Calculated properties

Crystal & Case & Functional & Result \\
\hline
gaseous ReOF3 & name: trifluorooxorhenium & ωB97M-V//ωB97X-D3(BJ) & Re(5d) character of the hole left by vertical ionisation 68 %; F(2p) character of the hole left by vertical ionisation 28 %; RMS radius of the orbital vacated by vertical ionization 1.3 angstrom \\
gaseous ReF6 & name: rhenium hexafluoride & ωB97M-V//ωB97X-D3(BJ) & Re(5d) character of the hole left by vertical ionisation 57 %; F(2p) character of the hole left by vertical ionisation 38 %; hole-orbital weight outside the occupied free-atom shells (vertical ionization) 4 %; RMS radius of the orbital vacated by vertical ionization 1.4 angstrom \\
gaseous ReI4 & name: rhenium tetraiodide & ωB97M-V//ωB97X-D3(BJ) & Re(5d) character of the hole left by vertical ionisation 50 %; I(5p) character of the hole left by vertical ionisation 46 %; RMS radius of the orbital vacated by vertical ionization 2.2 angstrom \\